Calculations on the reaction Si-O + H2 → Si-H + H-O of one molecule with one Si-O bond in porous low-k organosilicate glass (SiCOH) with two methyl groups per three Si atoms (simulated as Si27C18O45H54) (reaction at the bond whose TS lies lowest of those examined) with r²SCAN on r²SCAN+rVV10 geometries (remark: barely checked against measurements; the glass is a bond-switching model; probably about 0.2 eV too low, to judge by coupled cluster on molecules) yield an activation energy relative to the molecule's lowest-energy state next to the bond of 2.44 eV.